Calculated properties

PW91 run on Co2Ni3Cu2 (R3m), -3% biaxial strain in the (0001) plane finished: magnetic moment = 0.70 μB/atom
GGA-PBEsol run on Co3Pt2Ni3 (P4mm, tetragonal) finished: magnetic moment = 1.03 μB/atom
PBE+D3(BJ)-ATM run on Mg14VGa (Amm2, orthorhombic) finished: magnetic moment = 0.20 μB/atom
GGA-PBE run on CrFeP (Pnma, orthorhombic) finished: magnetic moment = 0.00 μB/atom
GGA-PBE run on LuFe6Ge3Si3 (P-6m2, hexagonal), ferromagnetic configuration finished: magnetic moment = 0.54 μB/atom
GGA-PBEsol run on CrMnTe2 (R3m, rhombohedral) finished: magnetic moment = 2.25 μB/atom
GGA-PBE run on WCrTe4 (P-6m2, hexagonal) finished: magnetic moment = 0.34 μB/atom
r²SCAN run on CoZn2WO6 (R3, rhombohedral) finished: magnetic moment = 0.00 μB/atom
PBE+U run on AuCu3V4O12 (R-3, rhombohedral) finished: magnetic moment = 0.03 μB/atom
GGA-PBE run on HfZrMn2Si2 (P-62m, hexagonal) finished: magnetic moment = 0.56 μB/atom
GGA-PBE run on Ge2MoCrTe6, atomically thin sheet, isotropic in-plane strain of -1% finished: magnetic moment = 0.60 μB/atom
WC run on Sc2V2CoCu (P4/mmm) finished: magnetic moment = 0.11 μB/atom
GGA-PBEsol run on Pr2CuO4 (I4/mmm, tetragonal) finished: magnetic moment = 0.49 μB/atom
GGA-PBE run on FePd3 (P4/mmm, tetragonal), using the FeCo3 cell parameters finished: magnetic moment = 0.75 μB/atom; vs experimental value: unstrained FePd3 (Cu3Au type, Pm-3m): saturation moment per atom = 1.06 μB (300 K)
GGA-PBE run on LaFeB2 (P41, tetragonal) finished: magnetic moment = 0.26 μB/atom
vdW-DF-C09 run on FeCoB2 (Pmc21), -3.6% biaxial strain in the (001) plane finished: magnetic moment = 0.29 μB/atom